Simulation summary

* HfZrMoSi2 (space group Cmmm): r2SCAN+SOC D(E) averaged from about 0.4 eV below to about 0.4 eV above EF 0.343 states/eV per atom, mixing enthalpy with respect to P4/mbm Hf2MoSi2 and P4/mbm Zr2MoSi2 0.842 meV per atom
* W3Se4STe (space group P1): PET-OMat-S+D3(BJ) (machine-learned potential) mean atomic volume 20.5 Å³/atom